First-principles data

HSE gives tetragonal Sc2VPO8 (I-4m2) (1/1 superlattice) a density of 3.724 g/cm³, a mean distance to the nearest neighbour of 1.705 Å, a lattice constant a of 6.710 Å, a lattice constant c of 5.939 Å, a mean distance from V to its 4 nearest neighbours of 1.688 Å and a mean distance from P to its 4 nearest neighbours of 1.537 Å.
r²SCAN gives monoclinic ordered Zr2Te0.5Se0.5 (C2/m) a density of 6.789 g/cm³, a mean distance to the nearest neighbour of 2.841 Å, a lattice constant a of 26.06 Å, a lattice constant b of 3.569 Å, a lattice constant c of 6.185 Å and a β of the conventional cell of 103.6 °.
GGA-PBEsol predicts that orthorhombic CrHfTaC3 (Imm2) has a density of 11.60 g/cm³, a mean distance to the nearest neighbour of 2.165 Å, a lattice constant a of 3.131 Å, a lattice constant b of 4.446 Å, a lattice constant c of 9.204 Å and a mean distance from Hf to its 6 nearest neighbours of 2.236 Å.
r²SCAN gives orthorhombic Hf4Co2NiPd (Pmm2) (1/1 superlattice) a density of 12.69 g/cm³, a mean distance to the nearest neighbour of 2.619 Å, a lattice constant a of 3.199 Å, a lattice constant b of 4.174 Å, a lattice constant c of 9.771 Å and a mean distance from Ni to its 9 nearest neighbours of 2.660 Å.
r²SCAN gives IrPtSi2 (Pmc21) (3 + 3 superlattice) a density of 12.57 g/cm³, a mean distance to the nearest neighbour of 2.384 Å, a lattice constant a of 10.54 Å, a lattice constant b of 6.071 Å, a lattice constant c of 5.492 Å and a mean distance from Pt to its 10 nearest neighbours of 2.681 Å.
r²SCAN+D3(BJ) predicts that monoclinic ZrSnPt2S2Se6 (Pm) (2/2 superlattice) has a density of 6.878 g/cm³, a mean distance to the nearest neighbour of 2.501 Å, a lattice constant a of 6.288 Å, a lattice constant b of 3.728 Å, a lattice constant c of 23.51 Å and a β of the conventional cell of 94.49 °.
r²SCAN predicts that orthorhombic CrFePt2 (Pmm2) (remark: not the ground state) has a density of 14.18 g/cm³, a mean distance to the nearest neighbour of 2.678 Å, a lattice constant a of 2.801 Å, a lattice constant b of 4.521 Å, a lattice constant c of 4.606 Å and a mean distance from Pt to its 12 nearest neighbours of 2.756 Å.
r²SCAN predicts that Cr2Ru5Rh5 (Pmmm) (1 + 1 superlattice) has a density of 11.69 g/cm³, a mean distance to the nearest neighbour of 2.609 Å, a lattice constant a of 3.766 Å, a lattice constant b of 3.802 Å, a lattice constant c of 11.15 Å and a mean distance from Rh to its 12 nearest neighbours of 2.672 Å.
GGA-PBEsol gives monoclinic TaNbCr3Co (P2/m) (1/1 superlattice) a density of 10.31 g/cm³, a mean distance to the nearest neighbour of 2.511 Å, a lattice constant a of 4.903 Å, a lattice constant b of 4.723 Å, a lattice constant c of 6.809 Å and a β of the conventional cell of 92.92 °.
GGA-PBEsol gives TlSnBi (P3m1) a density of 10.23 g/cm³, a mean distance to the nearest neighbour of 3.385 Å, a lattice constant a of 3.438 Å, a lattice constant c of 8.436 Å and a mean distance from Tl to its 12 nearest neighbours of 3.460 Å.
r²SCAN gives orthorhombic Ni2Pd2Si (Cmmm) (1/1 superlattice) a density of 8.916 g/cm³, a mean distance to the nearest neighbour of 2.337 Å, a lattice constant a of 3.540 Å, a lattice constant b of 9.652 Å, a lattice constant c of 3.906 Å and a mean distance from Pd to its 2 nearest neighbours of 2.399 Å.
r²SCAN gives rhombohedral ordered Ni3Si0.5Ge0.5 (R-3m) (2/2 superlattice) a density of 8.765 g/cm³, a mean distance to the nearest neighbour of 2.448 Å, a lattice constant a of 4.952 Å, a lattice constant c of 24.25 Å, a mean distance from Si to its 12 nearest neighbours of 2.461 Å and a mean distance from Ge to its 12 nearest neighbours of 2.490 Å.
r²SCAN gives Ba2TaNbO6 (Pmma) (2 + 2 superlattice) a density of 7.764 g/cm³, a mean distance to the nearest neighbour of 2.198 Å, a lattice constant a of 5.795 Å, a lattice constant b of 4.105 Å, a lattice constant c of 11.59 Å and a mean distance from Nb to its 6 nearest neighbours of 2.063 Å.
r²SCAN gives hexagonal InSnCu2 (P-6m2) (1/1 superlattice) a density of 8.115 g/cm³, a mean distance to the nearest neighbour of 2.599 Å, a lattice constant a of 4.106 Å, a lattice constant c of 5.055 Å, a mean distance from Sn to its 6 nearest neighbours of 2.682 Å and a mean distance from In to its 6 nearest neighbours of 2.690 Å.
GGA-PBEsol gives orthorhombic MnFeCo (Cmmm) (1/1 superlattice) a density of 8.677 g/cm³, a mean distance to the nearest neighbour of 2.405 Å, a lattice constant a of 2.756 Å, a lattice constant b of 11.95 Å, a lattice constant c of 3.943 Å and a mean distance from Fe to its 8 nearest neighbours of 2.415 Å.
r²SCAN predicts that tetragonal Mg2LiY (P4/mmm) (2/2 superlattice) has a density of 2.449 g/cm³, a mean distance to the nearest neighbour of 3.117 Å, a lattice constant a of 3.666 Å, a lattice constant c of 14.57 Å, a mean distance from Y to its 8 nearest neighbours of 3.291 Å and a mean distance from Li to its 8 nearest neighbours of 3.056 Å.
r²SCAN gives orthorhombic BeCu2SiSe2S2 (Amm2) (3/3 superlattice) a density of 4.410 g/cm³, a mean distance to the nearest neighbour of 2.211 Å, a lattice constant a of 3.674 Å, a lattice constant b of 21.93 Å and a lattice constant c of 10.83 Å.
r²SCAN gives TiGaRuIr (F-43m) (1 + 1 superlattice) a density of 12.19 g/cm³, a mean distance to the nearest neighbour of 2.630 Å, a lattice constant a of 6.073 Å, a mean distance from Ga to its 8 nearest neighbours of 2.630 Å and a mean distance from Ti to its 8 nearest neighbours of 2.630 Å.
HSE predicts that triclinic RbHSO3 (P-1) has a density of 2.928 g/cm³, a mean distance to the nearest neighbour of 1.559 Å, a lattice constant a of 5.096 Å, a lattice constant b of 5.950 Å, a lattice constant c of 6.820 Å and a mean distance from Rb to its 8 nearest neighbours of 3.080 Å.
HSE gives trigonal NaCuMnSe2 (P3m1) a density of 4.621 g/cm³, a mean distance to the nearest neighbour of 2.607 Å, a lattice constant a of 4.150 Å, a lattice constant c of 7.213 Å and a mean distance from Se to its 4 nearest neighbours of 2.561 Å.
HSE predicts that monoclinic Sn2Ge2SeSTe2 (Pm) (1/1 superlattice) has a density of 5.713 g/cm³, a mean distance to the nearest neighbour of 2.772 Å, a lattice constant a of 7.207 Å, a lattice constant b of 4.162 Å, a lattice constant c of 7.646 Å and a β of the conventional cell of 108.4 °.
r²SCAN gives CaYPd4Si2P2 (Pmn21) (2 + 2 superlattice) a density of 6.640 g/cm³, a mean distance to the nearest neighbour of 2.485 Å, a lattice constant a of 4.112 Å, a lattice constant b of 8.235 Å, a lattice constant c of 9.938 Å and a mean distance from Ca to its 16 nearest neighbours of 3.178 Å.
r²SCAN predicts that hexagonal SrZrAs2 (P63/mmc) has a density of 5.458 g/cm³, a mean distance to the nearest neighbour of 2.853 Å, a lattice constant a of 4.035 Å, a lattice constant c of 14.18 Å and a mean distance from Sr to its 6 nearest neighbours of 3.101 Å.
r²SCAN gives trigonal ScInAl2Sb4 (P3m1) (1/1 superlattice) a density of 5.008 g/cm³, a mean distance to the nearest neighbour of 2.707 Å, a lattice constant a of 4.303 Å, a lattice constant c of 14.49 Å, a mean distance from Sc to its 6 nearest neighbours of 3.038 Å and a mean distance from In to its 6 nearest neighbours of 3.078 Å.